First-principles data

Formula & System & Functional & Remark & Result \\
\hline
amorphous SiO2 with 4.1 OH per nm² & F atom (bonded to Ta; F-Ta 1.84 Å) of intact adsorbed TaF5, coverage 0.69 per nm² & PBEsol ΔSCF on r²SCAN+rVV10 geometries & its lab check passed, but had no case like this; one small patch, and a learned potential made the glass; the surface is metastable, as it has a lower form & F 1s XPS binding energy referred to the vacuum level of the surface before adsorption and calibrated to a single measured peak 692.01 eV \\
Al(CH3)3F adsorbed on Mo(321) & - & rev-vdW-DF2 & a bond is so stretched that an adsorbate may be little more than its pieces & net QTAIM charge on the adsorbate -0.72 e; change in work function due to adsorption of one adsorbate per 1.11 nm² -0.12 eV; largest harmonic frequency of the adsorbed species 3010 cm-1 \\